DFT results

Pb3O4 (lead oxide) (space group Pbam) by HISS => calculated min. direct gap 3.102 eV, mh* (harmonic average over directions) 0.640 m_0
KScSeTe (space group R3m) by HSE06 => calculated min. direct gap 2.402 eV
anti-Ruddlesden–Popper Ca4Bi2O, uniaxial strain ∥ [100]: +1.5% by WC => calculated min. direct gap 1.062 eV
RbKCuP (rubidium potassium copper phosphide) (space group P21/m) by PBE0 => calculated min. direct gap 2.627 eV